First-principles data

tetragonal La₂Rh₄Si₄ON [P4/mmm]
functional: GGA-PBEsol
formation energy per atom: -1.37 eV atom⁻¹

SC16 GaAs, under biaxial strain of +0.8% in the (001) plane
functional: r2SCANh
elastic strain energy: 1.266 meV per atom
average of the two in-plane principal stresses (tension taken as positive): 1.167 GPa